HSE06 run on CsRb3Gd4S8 [R-3m] finished: Debye characteristic temperature from elastic data = 258.1 K
PBEsol run on Li7Nb12O24 [P-1] finished: Debye characteristic temperature from elastic data = 519.3 K
PBEsol run on ordered Ba0.25Ca0.75O [Pm-3m], cell parameters taken from SrCa3O4 finished: Debye characteristic temperature from elastic data = 531.3 K
BLYP run on Li [I4/mmm] finished: Debye characteristic temperature from elastic data = 385.5 K [measured: Li (Im-3m): Debye temperature = 352 K]
HSE06 run on TaWNiAl5 [Pmm2] finished: Debye characteristic temperature from elastic data = 462.1 K
PBEsol run on RbNa2Ag3P2 [R-3m] finished: Debye characteristic temperature from elastic data = 222.8 K
r2SCAN run on La4RhLi3 [Pmm2], cell parameters taken from La4RhCu3 finished: Debye characteristic temperature from elastic data = 115.7 K
r2SCAN run on SrPbSSe [R3m] finished: Debye characteristic temperature from elastic data = 243.1 K
LDA run on SrSiF [R-3m] finished: Debye characteristic temperature from elastic data = 415.4 K
PBEsol run on MgZnLa2Ge2 [Immm] finished: Debye characteristic temperature from elastic data = 293.3 K
PBEsol run on RbNa2P [R3m] finished: Debye characteristic temperature from elastic data = 216.5 K
r2SCAN run on Cs2PdNiH6 [P-3m1] finished: Debye characteristic temperature from elastic data = 213.4 K
PET-OMat-S (machine-learned potential) run on NbO2 [Fm-3m] finished: Debye characteristic temperature from elastic data = 712.8 K [measured: NbO2 (low-temperature phase (distorted rutile), I41/a): Debye temperature = 596 K (from elastic constants)]
PET-OMat-S+D3(BJ) (machine-learned potential) run on RbAlS2 [C2/c] finished: Debye characteristic temperature from elastic data = 193.9 K
PBEsol run on Zr3Nb3Ir2 [Pmm2] finished: Debye characteristic temperature from elastic data = 317.8 K
PBEsol run on AuPbSeF [P4/nmm] finished: Debye characteristic temperature from elastic data = 189.3 K